With HSE06 + spin-orbit coupling, we obtain for the In0.4375Ga0.5625P/GaAs0.125P0.875 heterojunction grown on AlAs0.0625P0.9375(110) an electron barrier from In0.4375Ga0.5625P into GaAs0.125P0.875 of 0.377 eV, a hole barrier from In0.4375Ga0.5625P into GaAs0.125P0.875 of 0.131 eV, a theoretical energy gap of In0.4375Ga0.5625P of 1.636 eV and a theoretical energy gap of GaAs0.125P0.875 of 2.144 eV. Calculations on Hg0.0625Mg0.9375S0.75Se0.25/Zn0.25Mg0.75S0.8125Se0.1875 on GaAs(110) with HSE06 + spin-orbit coupling yield an electron barrier from Hg0.0625Mg0.9375S0.75Se0.25 into Zn0.25Mg0.75S0.8125Se0.1875 of 0.172 eV, a hole barrier from Hg0.0625Mg0.9375S0.75Se0.25 into Zn0.25Mg0.75S0.8125Se0.1875 of 0.096 eV, a theoretical energy gap of Hg0.0625Mg0.9375S0.75Se0.25 of 3.512 eV and a theoretical energy gap of Zn0.25Mg0.75S0.8125Se0.1875 of 3.780 eV.